zinc-blende GaN (F-43m), at 3 GPa by PBEsol => conduction-band effective mass 0.16 m₀ [experiment: GaN (zincblende, F-43m) at ambient pressure: electron mass 0.15 m_e]
In2GaAlO6 (R3) by PBEsol => heat of formation -2.0 eV per atom
tetragonal RuNiGe2 (#123), (001) in-plane biaxial strain of +3%, no out-of-plane cell relaxation by SevenNet-0 (machine-learned potential) => lowest zone-center optical phonon frequency (negative if imaginary) -87.50 cm-1
triclinic BaMn2Ge2O8 (#2) by PBE+U => mean atomic volume 16 Å^3/atom
trigonal InGaNSb (#156), (0001) in-plane biaxial strain of +3%, no out-of-plane cell relaxation by PBEsol => theoretical bandgap 0.0 eV
arsenic telluride, isolated sheet by PBE0@PBE => electron affinity (EA) 3.7 eV
monoclinic ordered Ta0.25Nb0.75N (#12) by LAK => DOS within ~0.2 eV of EF 0.348 states/eV per atom
trigonal magnesium germanium nitride (#156), at the lattice parameters of MgSiN2 by PBE => VRH shear modulus G 72.87 GPa, Young's modulus (Voigt–Reuss–Hill average) 195.1 GPa, elastic stiffness constant C11 329.2 GPa, elastic stiffness constant C12 156.3 GPa, elastic stiffness constant C13 117.4 GPa